First-principles data

Crystal	System	Theory	Remark	Result
amorphous InGaZnO4 of low density (5.24 g/cm³)	O atom (bonded to 2 Ga and 1 Zn at 1.81 to 2.05 Å), defect-free, quenched sample 3	r2SCAN	such values missed their lab check; a learned potential made the glass	¹⁷O C_Q 5.48 MHz; EFG asymmetry parameter η 0.46
amorphous In-Ga-Zn oxide (In:Ga:Zn = 1:2:1)	O atom (bonded to 3 Ga; to 2 Ga and 1 Zn without the defect; 2.36 Å from the defect) at interstitial H (charge -1; as a hydroxyl; nearest metals Ga at 2.3 Å, In at 2.4 Å, Ga at 2.6 Å, Zn at 2.6 Å and In at 2.6 Å)	r2SCAN	such values missed their lab check; a learned potential made the glass; metals trap two of the electrons, and in HSE06 such forms are almost never as stable as charge +1; includes a lasting rearrangement of the glass	¹⁷O C_Q 3.99 MHz; EFG asymmetry parameter η 0.49
a-InGaZnO (In:Ga:Zn = 2:2:1)	O atom (bonded to 2 In and 2 Zn; 2.46 Å from the defect) at interstitial H (charge -1; as H on metal; nearest metals Zn at 1.9 Å, In at 1.9 Å, In at 2.1 Å, In at 3.2 Å and In at 3.3 Å)	LAK on r2SCAN geometries	such values missed their lab check; a learned potential made the glass; usually not the lowest form at this charge	¹⁷O C_Q 1.04 MHz
a-InGaZnO (In:Ga:Zn = 1:4:1)	O atom (bonded to 3 Ga; 3.70 Å from the defect) at an O vacancy (charge +2; the missing O was bonded to 3 Ga; nearest metals Ga at 2.0 Å, Ga at 2.1 Å, Ga at 2.2 Å, Ga at 2.9 Å and Ga at 3.5 Å)	LAK on r2SCAN geometries	such values missed their lab check; a learned potential made the glass; includes a lasting rearrangement of the glass	¹⁷O C_Q 3.15 MHz
a-InGaZnO (In:Ga:Zn = 1:3:6)	O atom (bonded to 2 Ga and 1 Zn at 1.83 to 1.91 Å), sample 1, generated by quenching, no defect introduced	r2SCAN with semicore states	such values missed their lab check; a learned potential made the glass	¹⁷O C_Q 4.73 MHz
indium gallium oxide (amorphous, 1 In per 5 Ga)	O atom (bonded to 3 Ga; 2.81 Å from the defect) (the lower in coupling of 2 such) at interstitial H (charge +1; as a hydroxyl; nearest metals Ga at 2.5 Å, Ga at 2.5 Å, Ga at 2.7 Å, Ga at 2.8 Å and Ga at 3.1 Å)	r2SCAN	such values missed their lab check; a learned potential made the glass	¹⁷O C_Q 5.82 MHz; EFG asymmetry parameter η 0.52
gallium zinc oxide (amorphous, 1 Ga per 5 Zn)	O atom (bonded to 1 Ga and 3 Zn; 3.37 Å from the defect) at interstitial H (charge +1; as a hydroxyl; nearest metals Zn at 2.3 Å, Zn at 2.4 Å, Zn at 2.5 Å, Zn at 2.7 Å and Zn at 2.7 Å)	HSE06 on r2SCAN geometries	such values missed their lab check; a learned potential made the glass; includes a lasting rearrangement of the glass	¹⁷O C_Q -3.25 MHz
a-InGaZnO (In:Ga:Zn = 2:3:1)	O atom (bonded to 2 Ga and 1 Zn; 3.15 Å from the defect) at an O vacancy (charge +2; the missing O was bonded to 1 In and 2 Ga; nearest metals In at 2.2 Å, Ga at 2.2 Å, Ga at 2.3 Å, In at 3.4 Å and Zn at 3.4 Å)	LAK on r2SCAN geometries	such values missed their lab check; a learned potential made the glass	¹⁷O C_Q 5.43 MHz
amorphous In-Ga oxide (In:Ga = 3:1)	O atom (bonded to 2 In and 1 Ga; 3.67 Å from the defect) at an O vacancy (charge 0; the missing O was bonded to 4 In; nearest metals In at 1.8 Å, In at 2.2 Å, In at 2.3 Å, In at 2.4 Å and Ga at 3.6 Å)	HSE06 on r2SCAN geometries	such values missed their lab check; a learned potential made the glass	¹⁷O C_Q 6.32 MHz